Computed values

Crystal; Case; Theory; Remark; Integral reaction energy at this coverage, averaged from zero coverage [eV]
La2O3 (0001) facet (hexagonal phase, hydroxylated with OH, rearranged) with Br in place of OH at an areal density of 5.0 nm⁻²; reaction OH(surface) + 1/2 Br2(g) → Br(surface) + 1/2 O2(g) + 1/2 H2(g), 1.20 nm² cell; HSE06//r²SCAN+rVV10; "not checked against measurements; a rebuilt layer, which a real surface needn't reach"; 1.10
β-Si3N4(10-10) terminated by 4.5 NH2 and 4.5 NH per nm², after substitution of 0.8 NH2 per nm² by F; reaction NH2(surface) + 1/2 F2(g) → F(surface) + 1/2 N2(g) + H2(g), 1.32 nm² cell; rev-vdW-DF2//r²SCAN+rVV10; not checked against measurements; -2.93
initially bare Au(111), after adsorbing 3.4 F per nm²; reaction F(g) → F(surface), 0.87 nm² cell; r²SCAN+rVV10; this method missed its lab check; -2.84
initially bare ZrN(100), after adsorbing 14.3 Br per nm²; reaction HBr(g) → Br(surface) + 1/2 H2(g), 0.84 nm² cell; rev-vdW-DF2//r²SCAN+rVV10; "not checked against measurements; a rebuilt layer, which a real surface needn't reach; its electronic state is in doubt"; -1.25